First-principles data

With DFT-r2SCAN, we obtain for CoLa4 in I41/amd, no. 141 an average partial charge on lanthanum by Bader partitioning of 0.41 e and an average partial charge on cobalt by Bader partitioning of -1.65 e. With DFT-r2SCAN, we obtain for Ga2NbZr2 in P4/mbm, no. 127 an average partial charge on zirconium by Bader partitioning of 1.32 e, an average partial charge on niobium by Bader partitioning of 0.14 e and an average partial charge on gallium by Bader partitioning of -1.39 e. Calculations on La2Rh2Sn3 in C2/m, no. 12 with DFT-r2SCAN yield an average partial charge on lanthanum by Bader partitioning of 1.39 e, an average partial charge on rhodium by Bader partitioning of -1.11 e and an average partial charge on tin by Bader partitioning of -0.19 e. Calculations on CrLi4O12Te2V in P1, no. 1 with DFT-r2SCAN yield an average partial charge on lithium by Bader partitioning of 0.90 e, an average partial charge on chromium by Bader partitioning of 1.94 e, an average partial charge on vanadium by Bader partitioning of 2.38 e, an average partial charge on tellurium by Bader partitioning of 3.43 e and an average partial charge on oxygen by Bader partitioning of -1.23 e. Calculations on InUI6 in C2/m with r²SCAN+rVV10 yield an average partial charge on indium by Bader partitioning of 1.15 e, an average partial charge on uranium by Bader partitioning of 1.90 e and an average partial charge on iodine by Bader partitioning of -0.51 e. With DFT-r2SCAN, we obtain for Dy2FeC4 in Ibam an average partial charge on dysprosium by Bader partitioning of 1.82 e, an average partial charge on iron by Bader partitioning of 0.62 e and an average partial charge on carbon by Bader partitioning of -1.06 e. With r²SCAN+rVV10, we obtain for AcBr3 in P63/m an average partial charge on actinium by Bader partitioning of 2.18 e and an average partial charge on bromine by Bader partitioning of -0.73 e. With DFT-r2SCAN, we obtain for Ca4Pd5Y in P4/mmm, no. 123 an average partial charge on calcium by Bader partitioning of 1.34 e, an average partial charge on yttrium by Bader partitioning of 1.67 e and an average partial charge on palladium by Bader partitioning of -1.40 e. Calculations on K2LiSe4Ta in Fddd, no. 70 with r²SCAN+rVV10 yield an average partial charge on potassium by Bader partitioning of 0.84 e, an average partial charge on lithium by Bader partitioning of 0.87 e, an average partial charge on tantalum by Bader partitioning of 1.76 e and an average partial charge on selenium by Bader partitioning of -1.08 e. With r²SCAN+U, we obtain for MgMnO12V4 in C2, no. 5 an average partial charge on magnesium by Bader partitioning of 1.78 e, an average partial charge on manganese by Bader partitioning of 1.67 e, an average partial charge on vanadium by Bader partitioning of 2.28 e and an average partial charge on oxygen by Bader partitioning of -1.05 e. With DFT-r2SCAN, we obtain for Al2Ga4Zn5 in C2/m, no. 12 an average partial charge on zinc by Bader partitioning of -0.13 e, an average partial charge on gallium by Bader partitioning of -0.18 e and an average partial charge on aluminum by Bader partitioning of 0.68 e. With r²SCAN+U, we obtain for Sr2Pb2CuFeO6 in Pnc2 an average partial charge on strontium by Bader partitioning of 1.61 e, an average partial charge on lead by Bader partitioning of 1.16 e, an average partial charge on copper by Bader partitioning of 0.54 e, an average partial charge on iron by Bader partitioning of 1.88 e and an average partial charge on oxygen by Bader partitioning of -1.32 e. Calculations on CuPt2Sc in Pmmm, no. 47 with DFT-r2SCAN yield an average partial charge on scandium by Bader partitioning of 1.66 e, an average partial charge on platinum by Bader partitioning of -0.96 e and an average partial charge on copper by Bader partitioning of 0.25 e. With r²SCAN+rVV10, we obtain for BaLaNiS3 in Cmcm, no. 63 an average partial charge on barium by Bader partitioning of 1.47 e, an average partial charge on lanthanum by Bader partitioning of 1.85 e, an average partial charge on nickel by Bader partitioning of 0.43 e and an average partial charge on sulfur by Bader partitioning of -1.25 e. With DFT-r2SCAN, we obtain for Ba3Zn2Ga3 in Cmcm an average partial charge on barium by Bader partitioning of 1.12 e, an average partial charge on zinc by Bader partitioning of -0.49 e and an average partial charge on gallium by Bader partitioning of -0.79 e. With DFT-r2SCAN, we obtain for FrGe4Li12Na3O16 in I4/m, no. 87 an average partial charge on francium by Bader partitioning of 0.85 e, an average partial charge on sodium by Bader partitioning of 0.88 e, an average partial charge on lithium by Bader partitioning of 0.89 e, an average partial charge on germanium by Bader partitioning of 2.36 e and an average partial charge on oxygen by Bader partitioning of -1.48 e. With DFT-r2SCAN, we obtain for Li3CmAs2 in P-3m1, no. 164 an average partial charge on lithium by Bader partitioning of 0.86 e, a mean net Bader charge per curium atom of 1.58 e and an average partial charge on arsenic by Bader partitioning of -2.07 e. With r²SCAN+U, we obtain for Cs2O7SrU2 in I4/mmm, no. 139 an average partial charge on cesium by Bader partitioning of 0.84 e, an average partial charge on strontium by Bader partitioning of 1.67 e, an average partial charge on uranium by Bader partitioning of 2.79 e and an average partial charge on oxygen by Bader partitioning of -1.28 e. With DFT-r2SCAN, we obtain for Ca2InO8Rh3 in R3m, no. 160 an average partial charge on calcium by Bader partitioning of 1.56 e, an average partial charge on indium by Bader partitioning of 1.79 e, an average partial charge on rhodium by Bader partitioning of 1.33 e and an average partial charge on oxygen by Bader partitioning of -1.11 e. Calculations on RuSi2TiY in I-4m2, no. 119 with DFT-r2SCAN yield an average partial charge on yttrium by Bader partitioning of 1.69 e, an average partial charge on titanium by Bader partitioning of 1.33 e, an average partial charge on ruthenium by Bader partitioning of -1.11 e and an average partial charge on silicon by Bader partitioning of -0.95 e. With r²SCAN+rVV10, we obtain for Pb2TeSe in R-3m an average partial charge on lead by Bader partitioning of 0.86 e, an average partial charge on tellurium by Bader partitioning of -0.77 e and an average partial charge on selenium by Bader partitioning of -0.94 e. Calculations on EuCr2As2 in I4/mmm with DFT-r2SCAN yield an average partial charge on europium by Bader partitioning of 1.42 e, an average partial charge on chromium by Bader partitioning of 0.68 e and an average partial charge on arsenic by Bader partitioning of -1.39 e. With DFT-r2SCAN, we obtain for CsNd(SeO3)2 in C2/c an average partial charge on cesium by Bader partitioning of 0.88 e, an average partial charge on neodymium by Bader partitioning of 2.32 e, an average partial charge on selenium by Bader partitioning of 2.01 e and an average partial charge on oxygen by Bader partitioning of -1.20 e. Calculations on LaCo2Al9 in I41/amd with DFT-r2SCAN yield an average partial charge on lanthanum by Bader partitioning of 1.31 e, an average partial charge on cobalt by Bader partitioning of -3.53 e and an average partial charge on aluminum by Bader partitioning of 0.64 e. Calculations on Ba3LiO6Tc in C2/c, no. 15 with DFT-r2SCAN yield an average partial charge on lithium by Bader partitioning of 0.91 e, an average partial charge on barium by Bader partitioning of 1.54 e, an average partial charge on technetium by Bader partitioning of 2.26 e and an average partial charge on oxygen by Bader partitioning of -1.30 e. Calculations on Ir3MgTi2 in P4/mmm, no. 123 with DFT-r2SCAN yield an average partial charge on magnesium by Bader partitioning of 1.61 e, an average partial charge on titanium by Bader partitioning of 1.60 e and an average partial charge on iridium by Bader partitioning of -1.60 e. With DFT-r2SCAN, we obtain for Ca3Ag4Ga4 in Immm an average partial charge on calcium by Bader partitioning of 1.39 e, an average partial charge on silver by Bader partitioning of -0.65 e and an average partial charge on gallium by Bader partitioning of -0.40 e. Calculations on SrZnGe in P-6m2 with DFT-r2SCAN yield an average partial charge on strontium by Bader partitioning of 1.40 e, an average partial charge on zinc by Bader partitioning of -0.22 e and an average partial charge on germanium by Bader partitioning of -1.18 e. Calculations on Cr3N2 in I4/mmm, no. 139 with DFT-r2SCAN yield an average partial charge on chromium by Bader partitioning of 1.06 e and an average partial charge on nitrogen by Bader partitioning of -1.59 e. Calculations on As2CaCoNi in I-4m2, no. 119 with DFT-r2SCAN yield an average partial charge on calcium by Bader partitioning of 1.41 e, an average partial charge on cobalt by Bader partitioning of 0.11 e, an average partial charge on nickel by Bader partitioning of -0.05 e and an average partial charge on arsenic by Bader partitioning of -0.73 e. Calculations on SrGdAl3O7 in Cmm2 with DFT-r2SCAN yield an average partial charge on strontium by Bader partitioning of 1.65 e, an average partial charge on gadolinium by Bader partitioning of 2.23 e, an average partial charge on aluminum by Bader partitioning of 2.55 e and an average partial charge on oxygen by Bader partitioning of -1.65 e. Calculations on Au2Ga3Y3 in Cmcm, no. 63 with DFT-r2SCAN yield an average partial charge on yttrium by Bader partitioning of 1.69 e, an average partial charge on gold by Bader partitioning of -1.61 e and an average partial charge on gallium by Bader partitioning of -0.62 e.